Simulation summary

Compound, Symmetry, System, Functional, Remark, Result, measured
Pt3NiAl6, P3m1, "(11-20) surface, 6.2 Å film", PBEsol, -, vacuum work function 4.72 eV, -
corundum-type In2O3 (0001) surface, "R-3c, no. 167", 9.7 Å film, PBEsol, -, ionization energy 6.56 eV, In2O3 (Ia-3): ionisation energy 8.15 eV
Ni2CoSi6 (100) surface, "I4/mmm, no. 139", 5.7 Å film, PBE, -, vacuum work function 4.97 eV, -
RhCoAl2, P4/mmm, "neutral Rh-on-Co antisite, 32-atom cell", r2SCAN, -, density of states within about 0.4 eV of the Fermi energy 0.250 states/eV per atom; spin polarization P close to the Fermi level 38.62 %; total magnetization of the cell 2.716 μ_B; largest on-site spin moment 0.635 μ_B, -
Nb2WVO8, Cmm2, "(010) surface, 6.8 Å film", r2SCAN, not the ground state; doubtful: it includes the strain energy of another functional's geometry, E_surf 1.06 J m-2, -
BaCa2F6, P-3m1, "(10-10) surface, 7.0 Å film", PBEsol, -, calculated VBM–CBM gap 5.91 eV, -
PtNiSi2, Pmn21, "(100) surface, 8.8 Å film", MACE-MPA-0 (machine-learned potential), -, E_surf 1.62 J m-2, -
NaLiMg2V2O8, Amm2, -, rSCAN, doubtful: it includes the strain energy of another functional's geometry, formation energy from the elements -2.71 eV/atom, -
Co2RhRu2 (11-20) surface, "R3m, no. 160", 5.2 Å film, PBEsol, -, mean nearest-neighbour distance 2.433 Å; separation of the film's two opposite outermost atomic planes 3.869 Å; minimum nearest-neighbour distance 2.409 Å, -
Mo3WC4, "Imm2, no. 44", "substitutional Ta on the W site (TaW), 1 in 4", r2SCAN, doubtful: it includes the strain energy of another functional's geometry, substitution energy -0.26 eV, -
rhombohedral graphite (C), R-3m, "neutral C interstitial, 32-atom cell", rev-vdW-DF2, -, displacement d_max of the most displaced host atom 0.770 Å, -
B6N5P, "R3, no. 146", "neutral P antisite on the B site (PB) (site 1 of 4), 48-atom cell, from the pure elements", SevenNet-l3i5 (machine-learned potential), -, defect formation energy 4.51 eV, -
Bi3Y2SbO8Br2, "I4mm, no. 107", -, LDA, doubtful: it includes the strain energy of another functional's geometry, alloy formation enthalpy from the P4/mmm parent compounds YBi2O4Br and YSb2O4Br -7.051 meV/atom, -
BiIn, -, "slab cut parallel to the (100) plane, about 10 Å thick, with P for the outermost Bi", PBE, -, mean nearest-neighbour distance 2.757 Å; thickness excluding van der Waals radii 7.008 Å; nearest-neighbour distance from a substitution site to the rest of the slab 2.627 Å, -
α′-FeCo (110) surface, -, 16.1 Å film, r2SCAN, -, N(EF) 0.343 states/eV per atom; spin polarization P close to the Fermi level -31.84 %; largest on-site spin moment 3.153 μ_B, -
Nb4C3 (11-20) surface, "R-3m, no. 166", 7.8 Å film, PBE, doubtful: it includes the strain energy of another functional's geometry, E_surf 3.13 J m-2, -